Calculated properties

[PBEsol] Nb5CoAl2 in #140: mass density = 7.37 g/cm³, energy relative to the most stable decomposition products = 79 meV atom⁻¹, D(EF) = 0.92 per eV per atom
[r2SCAN+U] TlCuO in #12: mass density = 7.63 g/cm³, energy relative to the most stable decomposition products = 47 meV atom⁻¹
[r2SCAN] ZnBi2 in #92: mass density = 7.62 g/cm³, energy relative to the most stable decomposition products = 95 meV atom⁻¹, atomisation energy per atom = 1.92 eV/atom
[r2SCAN] LiSiBO4 in #82: mass density = 2.77 g/cm³, energy relative to the most stable decomposition products = -8 meV atom⁻¹, atomisation energy per atom = 6.17 eV/atom
[r2SCAN+rVV10] RbNbSe2 in #194: mass density = 5.89 g/cm³, energy relative to the most stable decomposition products = 59 meV atom⁻¹, atomisation energy per atom = 4.41 eV/atom
[r2SCAN+rVV10] AgScTe2 in #166: mass density = 6.41 g/cm³, energy relative to the most stable decomposition products = 62 meV atom⁻¹, atomisation energy per atom = 3.97 eV/atom
[r2SCAN+rVV10] BiScS2 in #15: mass density = 5.41 g/cm³, energy relative to the most stable decomposition products = 41 meV atom⁻¹, atomisation energy per atom = 4.65 eV/atom, D(EF) = 0.13 per eV per atom
[r2SCAN] Sc3Hf6Ir6PdPt2Bi3Sb6 in Imm2: mass density = 12.11 g/cm³, energy relative to the most stable decomposition products = 38 meV atom⁻¹, atomisation energy per atom = 5.83 eV/atom
[r2SCAN] Zr2AlC MAX phase in #194: mass density = 5.29 g/cm³, energy relative to the most stable decomposition products = 47 meV atom⁻¹, atomisation energy per atom = 6.39 eV/atom, D(EF) = 0.29 per eV per atom; vs lab value: density 5.3 g/cm³ (theoretical density from lattice parameters)
[r2SCAN] Na3Al2V3O12 in #230: mass density = 3.51 g/cm³, energy relative to the most stable decomposition products = -16 meV atom⁻¹, atomisation energy per atom = 5.64 eV/atom
[r2SCAN] P2O5 in #62: mass density = 3.64 g/cm³, energy relative to the most stable decomposition products = 79 meV atom⁻¹, atomisation energy per atom = 5.01 eV/atom; vs lab value: P2O5 (phase not stated): cohesive energy 3385.8 kJ/mol (atomization enthalpy from thermochemical formation enthalpies); P4O10 (H-form, R3c): density 2.3 g/cm³
[r2SCAN] InGaN2 in I-42d: mass density = 6.62 g/cm³, energy relative to the most stable decomposition products = 33 meV atom⁻¹, atomisation energy per atom = 4.05 eV/atom
[r2SCAN] Zr2B3 in #63: mass density = 6.17 g/cm³, energy relative to the most stable decomposition products = 28 meV atom⁻¹, atomisation energy per atom = 6.92 eV/atom, D(EF) = 0.35 per eV per atom
[r2SCAN] Fe2GeS4 in #62: mass density = 3.96 g/cm³, energy relative to the most stable decomposition products = 42 meV atom⁻¹, atomisation energy per atom = 4.03 eV/atom
[r2SCAN+rVV10] Sc4SeS5 in Pmmm: mass density = 3.18 g/cm³, energy relative to the most stable decomposition products = 18 meV atom⁻¹, atomisation energy per atom = 5.65 eV/atom
[PBEsol] Ti2TaRe in Fm-3m: mass density = 12.29 g/cm³, D(EF) = 1.53 per eV per atom
[r2SCAN+rVV10] ScIn2S4 in P-3m1: mass density = 3.91 g/cm³, energy relative to the most stable decomposition products = 55 meV atom⁻¹, atomisation energy per atom = 4.33 eV/atom
[r2SCAN] Rb6BaPb8O12 in #146: mass density = 6.20 g/cm³, energy relative to the most stable decomposition products = 35 meV atom⁻¹, atomisation energy per atom = 3.79 eV/atom
[r2SCAN+rVV10] SnF3 in P42/mcm: mass density = 5.03 g/cm³, energy relative to the most stable decomposition products = 20 meV atom⁻¹, atomisation energy per atom = 4.12 eV/atom
[PBEsol] Pd3Bi5Te in #107: mass density = 11.52 g/cm³, energy relative to the most stable decomposition products = 105 meV atom⁻¹, D(EF) = 0.45 per eV per atom
[r2SCAN] YAl in #63: mass density = 3.88 g/cm³, energy relative to the most stable decomposition products = 13 meV atom⁻¹, atomisation energy per atom = 4.32 eV/atom, D(EF) = 0.63 per eV per atom; vs lab value: density 3.921 g/cm³ (X-ray density)
[r2SCAN+rVV10] Ca4SbBr5 in #12: mass density = 3.48 g/cm³, energy relative to the most stable decomposition products = 15 meV atom⁻¹, atomisation energy per atom = 3.94 eV/atom
[r2SCAN+rVV10] MoNOF7 in #160: mass density = 3.28 g/cm³, energy relative to the most stable decomposition products = 34 meV atom⁻¹, atomisation energy per atom = 4.02 eV/atom
[r2SCAN+rVV10] ZnBeSe2 in I-42d: mass density = 4.93 g/cm³, energy relative to the most stable decomposition products = 9 meV atom⁻¹, atomisation energy per atom = 3.62 eV/atom